{"formula": "regular network In-O bond near the interface of a-In3GaZn2O8 with an a-Al2O3 overlayer", "case": "1.7 Å into the amorphous In3GaZn2O8 from interface 1, total charge 0, reaction: In-O + H2 → In-H + H-O", "xc": "r²SCAN+rVV10 + transition-state theory with a kT/h prefactor", "remark": "one path at one site in one model; may include a change elsewhere in the stack; not checked against measurements", "base-10 logarithm of the zero-point-corrected forward rate in s⁻¹ at 125 °C": 6.8, "base-10 logarithm of the zero-point-corrected forward rate in s⁻¹ at 400 °C": 9.5}
{"formula": "an O vacancy near the interface of amorphous HfO2 on amorphous InGaZnO4", "case": "6.7 Å into the amorphous InGaZnO4 from interface 2, total charge 0, reaction: the O vacancy + H2 → 2 H on its cations", "xc": "r²SCAN + transition-state theory with a kT/h prefactor", "remark": "one path at one site in one model; may include a change elsewhere in the stack; the reactants have a lower arrangement; not checked against measurements", "base-10 logarithm of the zero-point-corrected forward rate in s⁻¹ at 125 °C": 4.5, "base-10 logarithm of the zero-point-corrected forward rate in s⁻¹ at 400 °C": 8.1}
{"formula": "near-interface oxygen vacancy in a-Al2O3/a-InGa3Zn2O8", "case": "0.4 Å into the amorphous Al2O3 from interface 2, total charge +1, reaction: H in the O vacancy → the vacancy + H on a nearby anion", "xc": "HSE06 + transition-state theory with a kT/h prefactor", "remark": "one path at one site in one model; not checked against measurements", "base-10 logarithm of the zero-point-corrected forward rate in s⁻¹ at 125 °C": -8.6, "base-10 logarithm of the zero-point-corrected forward rate in s⁻¹ at 400 °C": 0.4}
{"formula": "a Si dangling bond (backed by three C) near the interface of nitrided SiO2 on the polar faces of 4H-SiC", "case": "0.7 Å into the 4H-SiC from interface 1, the Si face, (0001), of 4H-SiC against nitrided SiO2, total charge +1, reaction: Si-H + H in a bond of the channel → bare Si + H2", "xc": "HSE06 + transition-state theory with a kT/h prefactor", "remark": "one path at one site in one model; the bonds that change differ from those named; this method missed its lab check", "base-10 logarithm of the zero-point-corrected forward rate in s⁻¹ at 125 °C": 6.1, "base-10 logarithm of the zero-point-corrected forward rate in s⁻¹ at 400 °C": 9.1, "common logarithm of the zero-point-corrected back-reaction rate in s⁻¹ at 125 °C": -1.1, "common logarithm of the zero-point-corrected back-reaction rate in s⁻¹ at 400 °C": 4.9}
{"formula": "interfacial Si dangling bond (O₂Si back-bonds) at the Si(110)/SiO2 interface", "case": "1.4 Å into the amorphous SiO2 from interface 1, total charge 0, reaction: Si-H + H′2 → Si-H′ + HH′", "xc": "RPBE + transition-state theory with a kT/h prefactor", "remark": "one path at one site in one model; the same calculation in HSE06 missed its lab check", "base-10 logarithm of the zero-point-corrected forward rate in s⁻¹ at 125 °C": -9.4, "base-10 logarithm of the zero-point-corrected forward rate in s⁻¹ at 400 °C": 0.0, "common logarithm of the zero-point-corrected back-reaction rate in s⁻¹ at 125 °C": -17.7, "common logarithm of the zero-point-corrected back-reaction rate in s⁻¹ at 400 °C": -5.0}
{"formula": "an O vacancy near the interface of HfO2/SiO2 on Si(001)", "case": "2.6 Å into the amorphous SiO2 from interface 1, the upper (001) face of Si against SiO2, total charge 0, reaction: among the atoms of Si-Si + HF, a step that breaks F-H and forms Hf-O, O-Hf, Si-H and Si-F", "xc": "HISS + transition-state theory with a kT/h prefactor", "remark": "one path at one site in one model; a more direct path may be much lower; the reactants have a lower arrangement; not checked against measurements", "base-10 logarithm of the zero-point-corrected forward rate in s⁻¹ at 125 °C": 3.8, "base-10 logarithm of the zero-point-corrected forward rate in s⁻¹ at 400 °C": 7.8}
{"formula": "SiO2 on Si0.75Ge0.25(001) strained to Si", "case": "Si dangling bond (backed by two Si and one Ge, a centre of the Pb family) near the interface, 0.9 Å into the Si0.75Ge0.25 from interface 1, total charge 0, reaction: Si-Cl + H2O → Si-OH + HCl", "xc": "HSE06 + transition-state theory with a kT/h prefactor", "remark": "one path at one site in one model; not checked against measurements", "base-10 logarithm of the zero-point-corrected forward rate in s⁻¹ at 125 °C": 5.0, "base-10 logarithm of the zero-point-corrected forward rate in s⁻¹ at 400 °C": 8.4, "common logarithm of the zero-point-corrected back-reaction rate in s⁻¹ at 125 °C": 9.5, "common logarithm of the zero-point-corrected back-reaction rate in s⁻¹ at 400 °C": 11.1}
{"formula": "three-coordinated Si defect (2 × Si, 1 × O neighbors) near the interface of Si(001) with Al2O3", "case": "0.6 Å into the Si from interface 2, the lower (001) face of Si against Al2O3, total charge 0, reaction: Si-H → bare Si + H in a nearby bond", "xc": "HSE06 + transition-state theory with a kT/h prefactor", "remark": "one path at one site in one model; this method missed its lab check", "base-10 logarithm of the zero-point-corrected forward rate in s⁻¹ at 125 °C": -20.5, "base-10 logarithm of the zero-point-corrected forward rate in s⁻¹ at 400 °C": -6.6, "common logarithm of the zero-point-corrected back-reaction rate in s⁻¹ at 125 °C": 5.7, "common logarithm of the zero-point-corrected back-reaction rate in s⁻¹ at 400 °C": 8.9}
{"formula": "regular network Al-O bond near the interface of a-InGaZn4O7 with an a-Al2O3 overlayer", "case": "1.3 Å into the amorphous Al2O3 from interface 2, total charge 0, reaction: Al-O + H2 → Al-H + H-O", "xc": "r²SCAN+rVV10 + transition-state theory with a kT/h prefactor", "remark": "one path at one site in one model; more than one step, with one saddle converged; not checked against measurements", "base-10 logarithm of the zero-point-corrected forward rate in s⁻¹ at 125 °C": -20.6, "base-10 logarithm of the zero-point-corrected forward rate in s⁻¹ at 400 °C": -6.7, "common logarithm of the zero-point-corrected back-reaction rate in s⁻¹ at 125 °C": 6.7, "common logarithm of the zero-point-corrected back-reaction rate in s⁻¹ at 400 °C": 9.4}
{"formula": "near-interface oxygen vacancy in a-HfO2/a-InGa3Zn2O8", "case": "6.3 Å into the amorphous InGa3Zn2O8 from interface 2, total charge +1, reaction: H in the O vacancy → the vacancy + H on a nearby anion", "xc": "HSE06 + transition-state theory with a kT/h prefactor", "remark": "one path at one site in one model; not checked against measurements", "base-10 logarithm of the zero-point-corrected forward rate in s⁻¹ at 125 °C": -2.8, "base-10 logarithm of the zero-point-corrected forward rate in s⁻¹ at 400 °C": 3.8, "common logarithm of the zero-point-corrected back-reaction rate in s⁻¹ at 125 °C": -10.2, "common logarithm of the zero-point-corrected back-reaction rate in s⁻¹ at 400 °C": -0.5}
{"formula": "threefold-coordinated Si atom with one dangling bond and three N neighbours, near the interface between Si3N4 and the polar faces of GaN", "case": "1.0 Å into the amorphous Si3N4 from interface 2, the N face, (000-1), of GaN against Si3N4, total charge 0, reaction: Si• + H2O → Si-OH + H", "xc": "HISS + transition-state theory with a kT/h prefactor", "remark": "one path at one site in one model; the released atom ends up bonded, not free; not checked against measurements", "base-10 logarithm of the zero-point-corrected forward rate in s⁻¹ at 125 °C": 6.1, "base-10 logarithm of the zero-point-corrected forward rate in s⁻¹ at 400 °C": 9.1}
{"formula": "near-interface regular oxygen atom, a-SiO2 on a-InGaZnO4", "case": "3.2 Å into the amorphous SiO2 from interface 1, total charge +1, reaction: O-H → H on another O, sought towards the channel's middle", "xc": "r²SCAN + transition-state theory with a kT/h prefactor", "remark": "one path at one site in one model; may include a change elsewhere in the stack; not checked against measurements", "base-10 logarithm of the zero-point-corrected forward rate in s⁻¹ at 125 °C": 5.3, "base-10 logarithm of the zero-point-corrected forward rate in s⁻¹ at 400 °C": 8.6, "common logarithm of the zero-point-corrected back-reaction rate in s⁻¹ at 125 °C": -9.5, "common logarithm of the zero-point-corrected back-reaction rate in s⁻¹ at 400 °C": -0.1}
{"formula": "O-vacancy defect near the interface between GeO2 and Ge(001)", "case": "5.1 Å into the amorphous GeO2 from interface 2, total charge 0, reaction: Ge-Ge + H2 → Ge-H + H-Ge", "xc": "RPBE + transition-state theory with a kT/h prefactor", "remark": "one path at one site in one model; may include a change elsewhere in the stack; not checked against measurements", "base-10 logarithm of the zero-point-corrected forward rate in s⁻¹ at 125 °C": -6.2, "base-10 logarithm of the zero-point-corrected forward rate in s⁻¹ at 400 °C": 1.8, "common logarithm of the zero-point-corrected back-reaction rate in s⁻¹ at 125 °C": -12.9, "common logarithm of the zero-point-corrected back-reaction rate in s⁻¹ at 400 °C": -2.1}
{"formula": "Si•(Si₂Ge) dangling bond near the SiO2/Si0.5Ge0.5(001) interface with the Si0.5Ge0.5 held to the Si in-plane lattice", "case": "0.8 Å into the Si0.5Ge0.5 from interface 2, total charge 0, reaction: Si• + HF → Si-F + H", "xc": "r²SCAN + transition-state theory with a kT/h prefactor", "remark": "one path at one site in one model; the released atom ends up bonded, not free; not checked against measurements", "base-10 logarithm of the zero-point-corrected forward rate in s⁻¹ at 125 °C": -0.3, "base-10 logarithm of the zero-point-corrected forward rate in s⁻¹ at 400 °C": 5.3, "common logarithm of the zero-point-corrected back-reaction rate in s⁻¹ at 125 °C": -12.3, "common logarithm of the zero-point-corrected back-reaction rate in s⁻¹ at 400 °C": -1.8}
{"formula": "dangling bond on an N atom bonded to two Si, near Si3N4/polar-Al0.25Ga0.75N interfaces", "case": "2.7 Å into the amorphous Si3N4 from interface 1, the metal face, (0001), of Al0.25Ga0.75N against Si3N4, total charge 0, reaction: N• + H2 → N-H + H", "xc": "HISS + transition-state theory with a kT/h prefactor", "remark": "one path at one site in one model; the dangling bond's spin starts on another atom; the released atom ends up bonded, not free; more than one step, with one saddle converged; not checked against measurements", "base-10 logarithm of the zero-point-corrected forward rate in s⁻¹ at 125 °C": 9.6, "base-10 logarithm of the zero-point-corrected forward rate in s⁻¹ at 400 °C": 11.2, "common logarithm of the zero-point-corrected back-reaction rate in s⁻¹ at 125 °C": -11.7, "common logarithm of the zero-point-corrected back-reaction rate in s⁻¹ at 400 °C": -1.4}
{"formula": "a Si dangling bond (backed by one Ge, one O and one Si) near the interface of HfO2/SiO2 on Si0.75Ge0.25(001) strained to Si", "case": "0.6 Å into the Si0.75Ge0.25 from interface 1, the upper (001) face of Si0.75Ge0.25 against SiO2, total charge +1, reaction: Si-H + H in a bond of the channel → bare Si + H2", "xc": "r²SCAN + transition-state theory with a kT/h prefactor", "remark": "one path at one site in one model; the same calculation in HSE06 missed its lab check", "base-10 logarithm of the zero-point-corrected forward rate in s⁻¹ at 125 °C": 3.7, "base-10 logarithm of the zero-point-corrected forward rate in s⁻¹ at 400 °C": 7.7, "common logarithm of the zero-point-corrected back-reaction rate in s⁻¹ at 125 °C": 3.5, "common logarithm of the zero-point-corrected back-reaction rate in s⁻¹ at 400 °C": 7.6}
{"formula": "an O vacancy near the interface of amorphous HfO2 on amorphous Al2O3", "case": "1.9 Å into the amorphous HfO2 from interface 1, total charge +2, reaction: H in the O vacancy + H on a nearby anion → the vacancy + H2", "xc": "r²SCAN + transition-state theory with a kT/h prefactor", "remark": "one path at one site in one model; the reactants have a lower arrangement; not checked against measurements", "base-10 logarithm of the zero-point-corrected forward rate in s⁻¹ at 125 °C": 6.9, "base-10 logarithm of the zero-point-corrected forward rate in s⁻¹ at 400 °C": 9.6}
{"formula": "Si dangling bond back-bonded to two N and one O near the Si2N2O/Si(001) interface", "case": "3.4 Å into the amorphous Si2N2O from interface 2, total charge 0, reaction: Si-H + H2O → Si-OH + H2", "xc": "r²SCAN+rVV10 + transition-state theory with a kT/h prefactor", "remark": "one path at one site in one model; not checked against measurements", "base-10 logarithm of the zero-point-corrected forward rate in s⁻¹ at 125 °C": -7.2, "base-10 logarithm of the zero-point-corrected forward rate in s⁻¹ at 400 °C": 1.3, "common logarithm of the zero-point-corrected back-reaction rate in s⁻¹ at 125 °C": -16.6, "common logarithm of the zero-point-corrected back-reaction rate in s⁻¹ at 400 °C": -4.3}
{"formula": "normal Al-O bond near the interface of amorphous Al2O3 on bixbyite In2O3(001)", "case": "0.4 Å into the amorphous Al2O3 from interface 1, total charge 0, reaction: Al-O + H2 → Al-H + H-O", "xc": "HSE06 + transition-state theory with a kT/h prefactor", "remark": "one path at one site in one model; the bonds that change differ from those named; not checked against measurements", "base-10 logarithm of the zero-point-corrected forward rate in s⁻¹ at 125 °C": -2.2, "base-10 logarithm of the zero-point-corrected forward rate in s⁻¹ at 400 °C": 4.2}
{"formula": "a regular O atom near the interface of amorphous HfO2 on amorphous In3GaZn2O8", "case": "0.1 Å into the amorphous HfO2 from interface 2, total charge +1, reaction: O-H → H on another O, sought towards the channel's middle", "xc": "HSE06 + transition-state theory with a kT/h prefactor", "remark": "one path at one site in one model; an end point may not be fully relaxed; may include a change elsewhere in the stack; not checked against measurements", "base-10 logarithm of the zero-point-corrected forward rate in s⁻¹ at 125 °C": 9.4, "base-10 logarithm of the zero-point-corrected forward rate in s⁻¹ at 400 °C": 11.1, "common logarithm of the zero-point-corrected back-reaction rate in s⁻¹ at 125 °C": 2.5, "common logarithm of the zero-point-corrected back-reaction rate in s⁻¹ at 400 °C": 7.0}
{"formula": "a regular Si-N bond near the interface of Si3N4 on Si(001)", "case": "0.5 Å into the Si from interface 1, total charge 0, reaction: Si-N + H2 → Si-H + H-N", "xc": "HSE06 + transition-state theory with a kT/h prefactor", "remark": "one path at one site in one model; not checked against measurements", "base-10 logarithm of the zero-point-corrected forward rate in s⁻¹ at 125 °C": -5.2, "base-10 logarithm of the zero-point-corrected forward rate in s⁻¹ at 400 °C": 2.4, "common logarithm of the zero-point-corrected back-reaction rate in s⁻¹ at 125 °C": -5.6, "common logarithm of the zero-point-corrected back-reaction rate in s⁻¹ at 400 °C": 2.2}
{"formula": "regular B-N bond near the interface of h-BN on monolayer MoS2", "case": "1.8 Å into the h-BN from interface 1, total charge 0, reaction: among the atoms of B-N + H2, a step that breaks H-H and forms B-H and N-H", "xc": "RPBE + transition-state theory with a kT/h prefactor", "remark": "one path at one site in one model; a more direct path may be much lower; an end point may not be fully relaxed; may include a change elsewhere in the stack; not checked against measurements", "base-10 logarithm of the zero-point-corrected forward rate in s⁻¹ at 125 °C": -8.4, "base-10 logarithm of the zero-point-corrected forward rate in s⁻¹ at 400 °C": 0.5, "common logarithm of the zero-point-corrected back-reaction rate in s⁻¹ at 125 °C": 8.0, "common logarithm of the zero-point-corrected back-reaction rate in s⁻¹ at 400 °C": 10.2}
{"formula": "O vacancy near the interface of orthorhombic Hf0.5Zr0.5O2(100) on amorphous SiO2", "case": "5.0 Å into the amorphous SiO2 from interface 1, total charge 0, reaction: Si-Si + H2O → Si-OH + H-Si", "xc": "RPBE + transition-state theory with a kT/h prefactor", "remark": "one path at one site in one model; may include a change elsewhere in the stack; the start differs between HSE06 and r2SCAN; not checked against measurements", "base-10 logarithm of the zero-point-corrected forward rate in s⁻¹ at 125 °C": -2.2, "base-10 logarithm of the zero-point-corrected forward rate in s⁻¹ at 400 °C": 4.2}
{"formula": "O vacancy near the interface in Hf0.5Zr0.5O2/SiO2/Si(001)", "case": "0.1 Å into the amorphous SiO2 from interface 2, the first interface of SiO2 with Hf0.5Zr0.5O2, total charge +2, reaction: H in the O vacancy + H on a nearby anion → the vacancy + H2", "xc": "HSE06 + transition-state theory with a kT/h prefactor", "remark": "one path at one site in one model; more than one step, with one saddle converged; not checked against measurements", "base-10 logarithm of the zero-point-corrected forward rate in s⁻¹ at 125 °C": 9.1, "base-10 logarithm of the zero-point-corrected forward rate in s⁻¹ at 400 °C": 10.9, "common logarithm of the zero-point-corrected back-reaction rate in s⁻¹ at 125 °C": -2.6, "common logarithm of the zero-point-corrected back-reaction rate in s⁻¹ at 400 °C": 4.0}
{"formula": "near-interface oxygen vacancy in a-HfO2/a-InGaZn4O7", "case": "0.1 Å into the amorphous InGaZn4O7 from interface 2, total charge +2, reaction: H in the O vacancy + H on a nearby anion → the vacancy + H2", "xc": "HSE06 + transition-state theory with a kT/h prefactor", "remark": "one path at one site in one model; not checked against measurements", "base-10 logarithm of the zero-point-corrected forward rate in s⁻¹ at 125 °C": 0.7, "base-10 logarithm of the zero-point-corrected forward rate in s⁻¹ at 400 °C": 5.9}
{"formula": "vacant O site near the amorphous HfO2/monolayer WS2 interface", "case": "1.1 Å into the amorphous HfO2 from interface 1, total charge +2, reaction: H in the O vacancy + H on a nearby anion → the vacancy + H2", "xc": "HISS + transition-state theory with a kT/h prefactor", "remark": "one path at one site in one model; may include a change elsewhere in the stack; the reactants have a lower arrangement; not checked against measurements", "base-10 logarithm of the zero-point-corrected forward rate in s⁻¹ at 125 °C": -1.3, "base-10 logarithm of the zero-point-corrected forward rate in s⁻¹ at 400 °C": 4.7}
{"formula": "a Si dangling bond (backed by two N and one O) near the interface of Si4O5N2 on Si(001)", "case": "1.9 Å into the amorphous Si4O5N2 from interface 1, total charge 0, reaction: Si• + HF → Si-F + H", "xc": "HSE06 + transition-state theory with a kT/h prefactor", "remark": "one path at one site in one model; the bonds that change differ from those named; the released atom ends up bonded, not free; may include a change elsewhere in the stack; not checked against measurements", "base-10 logarithm of the zero-point-corrected forward rate in s⁻¹ at 125 °C": 1.1, "base-10 logarithm of the zero-point-corrected forward rate in s⁻¹ at 400 °C": 6.2}
{"formula": "Si dangling bond (backed by one Ge, one O and one Si) near the interface of HfO2/SiO2 on Si0.5Ge0.5(001) strained to Si", "case": "0.7 Å into the Si0.5Ge0.5 from interface 1, the upper (001) face of Si0.5Ge0.5 against SiO2, total charge 0, reaction: Si• + H2 → Si-H + H", "xc": "r²SCAN + transition-state theory with a kT/h prefactor", "remark": "one path at one site in one model; the released atom ends up bonded, not free; the same calculation in HSE06 missed its lab check", "base-10 logarithm of the zero-point-corrected forward rate in s⁻¹ at 125 °C": 3.4, "base-10 logarithm of the zero-point-corrected forward rate in s⁻¹ at 400 °C": 7.5, "common logarithm of the zero-point-corrected back-reaction rate in s⁻¹ at 125 °C": 6.4, "common logarithm of the zero-point-corrected back-reaction rate in s⁻¹ at 400 °C": 9.3}
{"formula": "As dangling bond (back-bonded to two Ga) near the Al2O3/As-terminated GaAs(001) interface", "case": "0.7 Å into the GaAs from interface 1, the upper As-terminated (001) face of GaAs against Al2O3, total charge 0, reaction: As-H → bare As + H in a nearby bond", "xc": "HSE06 + transition-state theory with a kT/h prefactor", "remark": "one path at one site in one model; the bonds that change differ from those named; not checked against measurements", "base-10 logarithm of the zero-point-corrected forward rate in s⁻¹ at 125 °C": -6.9, "base-10 logarithm of the zero-point-corrected forward rate in s⁻¹ at 400 °C": 1.4, "common logarithm of the zero-point-corrected back-reaction rate in s⁻¹ at 125 °C": 6.6, "common logarithm of the zero-point-corrected back-reaction rate in s⁻¹ at 400 °C": 9.4}
{"formula": "near-interface oxygen vacancy in a-HfO2/a-SiO2", "case": "2.7 Å into the amorphous HfO2 from interface 1, total charge 0, reaction: the O vacancy + H2 → 2 H on its cations", "xc": "HISS + transition-state theory with a kT/h prefactor", "remark": "one path at one site in one model; an end point may not be fully relaxed; more than one step, with one saddle converged; not checked against measurements", "base-10 logarithm of the zero-point-corrected forward rate in s⁻¹ at 125 °C": 10.8, "base-10 logarithm of the zero-point-corrected forward rate in s⁻¹ at 400 °C": 11.9}
{"formula": "near-interface oxygen vacancy in a-HfO2/a-In2O3", "case": "0.6 Å into the amorphous In2O3 from interface 1, total charge +1, reaction: H in the O vacancy → the vacancy + H on a nearby anion", "xc": "HISS + transition-state theory with a kT/h prefactor", "remark": "one path at one site in one model; an end point may not be fully relaxed; not checked against measurements", "base-10 logarithm of the zero-point-corrected forward rate in s⁻¹ at 125 °C": -3.9, "base-10 logarithm of the zero-point-corrected forward rate in s⁻¹ at 400 °C": 3.2}